DFT results

V2Mo5 in No. 12 / r2SCAN meta-GGA / bulk resistivity times mean free path along the axis where the product is largest 8.42 ×10⁻¹⁶ Ω m²
Rb3K3Se4S2 in No. 189 / r²SCAN+rVV10 / magnitude of e²qQ/h at the K site 0.163 MHz / position of the highest-frequency peak in the potassium NQR spectrum 0.087 MHz / V_zz(Se) 62.0 ×10²¹ V/m² / asymmetry parameter η of the Se EFG tensor 0.00 / V_zz(S) 28.5 ×10²¹ V/m² / asymmetry parameter η of the S EFG tensor 0.00
Cu2MnGeTe2S2 in No. 42 / r2SCAN meta-GGA / 4p-projected electron count per Ge site in the occupied bands 2.3 / 5s-projected electron count per Te site in the occupied bands 1.8 / occupied Te 5s band center relative to the valence band maximum -11.71 eV / 5p-projected electron count per Te site in the occupied bands 4.6 / occupied Te 5p band center relative to the valence band maximum -3.22 eV / 3p-projected electron count per S site in the occupied bands 4.8
ScTiIn2 in No. 123 / r2SCAN meta-GGA / real part ε_1 of the complex permittivity for 633 nm light 3.8 / imaginary dielectric function ε_2(633 nm) 16
Rb2ScInTe4 in I-42m / r²SCAN+rVV10 shifted to the HSE06 gap / direct absorption onset at α = 1 μm⁻¹ 2.88 eV / calculated E_onset − E_g 0.17 eV / direct absorption onset at α = 10 μm⁻¹ 2.99 eV / 589 nm absorption coefficient due to k-conserving transitions 0.00 per μm / ideal solar cell efficiency for a 0.5 μm thick absorber with direct absorption only 5.7 %
Rh8SnSb2 in No. 71, 121Sb Mössbauer spectrum / r2SCAN meta-GGA / Sb isomer shift relative to InSb 2.17 mm/s / quadrupolar coupling constant at the Sb nucleus 3.18 mm/s / V_zz(Sb) -7.26 ×10²¹ V/m² / asymmetry parameter η of the Sb EFG tensor 0.45
Y4GeCSb in No. 63 / r2SCAN meta-GGA / formation energy per atom -0.88 eV/atom
YTh2B6C3 in No. 191 / r2SCAN meta-GGA / N(E_F) with SOC 0.23 per eV per atom
GdFe(CN)6·4H2O in No. 63 / r²SCAN+rVV10 / pressure coefficient of the band gap dE_g/dP -48.4 meV/GPa / calculated bandgap volume deformation potential α_V 1.83 eV / calculated slope of the minimum direct gap vs. ln(V/V_0) 2.35 eV / d ln μ/d ln V of the magnetic moment μ 0.01 / B 37.7 GPa
Sr6SbAs2P in No. 14 / r²SCAN+rVV10 / Bader volume averaged over Sr sites 23.6 Å3 / Bader volume averaged over Sb sites 63.6 Å3 / Bader volume averaged over As sites 56.0 Å3 / Bader volume averaged over P sites 48.0 Å3
Hf4Ru5Al in No. 123 / r2SCAN meta-GGA (remark: metallic, and in good metals electrons carry most of the heat) / B/G 1.96 / compressional wave velocity 5.27 km s⁻¹ / sound velocity v_T (shear mode) 2.91 km s⁻¹ / average sound velocity 3.24 km s⁻¹ / Debye temperature 381 K / theoretical minimum κ_L 0.96 W m-1 K-1
Ca3Ag3In8 in Immm / r2SCAN meta-GGA / bulk resistivity times mean free path along the axis where the product is largest 32.3 ×10⁻¹⁶ Ω m²
Hf2ZrSnN in Cmcm / r2SCAN meta-GGA / density of states at the Fermi energy 0.46 per eV per atom
Cs2PbHgO4 in No. 5 / r2SCAN meta-GGA / formation energy per atom -1.08 eV/atom
Na2PbNp3S8 in No. 160 / r²SCAN+rVV10 / volume 27.6 Å³/atom
Bi2Cu(SeO3)4 in No. 14 / r²SCAN shifted to the HSE06 gap / refractive index extrapolated to infinite wavelength 1.94 / optical dielectric constant 3.76 / refractive index n (λ = 589 nm) 1.98 / birefringence in the long-wavelength limit 0.072 / birefringence (λ = 589 nm) 0.079 / ν_d 32